First-principles data

When a Zn atom (bonded to 3 O; to 4 O without the defect; 2.47 Å from the defect) at an O vacancy holding one H (charge +1; as H on metal; the missing O was bonded to 1 Ga and 3 Zn; nearest metals Zn at 1.7 Å, Zn at 2.3 Å, Zn at 2.5 Å, Zn at 2.6 Å and Ga at 3.3 Å) in amorphous Ga-Zn oxide (Ga:Zn = 1:2) is calculated with LAK on r2SCAN geometries (remark: such values missed their lab check; a learned potential made the glass; includes a lasting rearrangement of the glass), the ⁶⁷Zn quadrupolar coupling constant C_Q is 48.7 MHz.